Computed values

Compound & System & Functional & Remark & Frozen-geometry removal energy E_rem of neutral SiCl3 [eV] \\
\hline
Si(111) surface capped with one H per outermost atom and then modified by adding HCl at an areal density of 2.6 nm⁻² & recoil ejection of SiCl3 from the surface, SiCl3 group with 1 Si–Si back-bond and its Si at 0.82 Å below the outermost atom, launched as a whole along the outward normal, 1.15 nm² surface cell, T = 0 K & PBEsol on r2SCAN geometries & the same calculation in r2SCAN missed its lab check on differences between elements' cohesive energies & 2.96 \\